DFT results

CoNi2Ga (P4/mmm)
functional: HISS
remark: doubtful: the cell isn't fully relaxed
magnetization M: 0.90 Bohr magnetons per atom

SrNiSiN (P4/nmm)
functional: DFT (PBEsol)
c33: 207.3 GPa
c44: 52.17 GPa
Hill-averaged Poisson ratio: 0.298
polycrystalline longitudinal sound velocity: 5.936 km s⁻¹
shear sound speed (polycrystalline): 3.186 km s⁻¹
θ_D from elastic constants: 427.8 K